Calculated properties

| compound | space group | case | functional | remark | result |
|---|---|---|---|---|---|
| zinc blende TiC(110) | - | 8.3 Å film | r2SCAN | - | computed VBM–CBM gap 0.27 eV |
| PtNiSi2(100) | #31 | 10.6 Å film | WC | - | average DOS within approximately ±0.2 eV of the Fermi level 0.359 states/eV per atom |
| TiCrN2(110) | #123 | 4.2 Å film | PBE | - | electron work function 3.15 eV |
| O3-type NaCrS2 | R-3m | (11-20) surface, 5.3 Å film | r²SCAN+rVV10 | - | E_vac − E_CBM 3.96 eV |
| SiAs2O7 | #14 | - | r2SCAN | doubtful: it includes the strain energy of another functional's geometry | formation energy -1.58 eV/atom |
| Bi2Te2Se | #166 | nanosheet, 3 layers | PBE+D3(BJ) | - | valence band maximum below the vacuum level 5.02 eV |
| ordered ZnGeAs0.5P1.5 | #5 | - | SevenNet-l3i5 (machine-learned potential) | - | bulk modulus B 69 GPa |
| MnFeCo2(010) | #44 | 4.0 Å film | PBEsol | - | magnetic moment per atom 2.49 Bohr magnetons per atom |